Crystal; Space group; Theory; m_h* (harmonic average over directions) [m_e]
NaAlSe2; I-42d; MN15-L; 0.654